Simulation summary

Formula; Symmetry; System; Method; Remark; Substitutional energy [eV]
Cd₅HgS₃Se₃; Cm, no. 8; indium-on-cadmium substitution (InCd) (site 1 of 5), on 1 of 15 sublattice sites; TM; doubtful: it includes the strain energy of another functional's geometry; 0.58
lead(II,IV) oxide; Pbam, no. 55; bromine-on-lead substitution (BrPb) (site 2 of 2), on 1 of 12 sublattice sites; r²SCAN; -; 3.69